First-principles data

1. Nb(110) with its terrace covered by 3.3 F per nm², etch step *NbOF2 + *F → NbOF3(g) (the Nb is an adatom, and takes F from the terrace), 1.23 nm² cell: r²SCAN+rVV10 (remark: its electronic state is in doubt) Nb-F separation at the saddle point (bond formed in the reaction) 2.16 Å, Nb-F interatomic distance at the saddle point, shorter of two bonds the reaction breaks 2.79 Å, Nb–F distance at the saddle point, longer of two bonds broken by the reaction 3.49 Å, minimum possible magnitude of the TS imaginary frequency 67 cm-1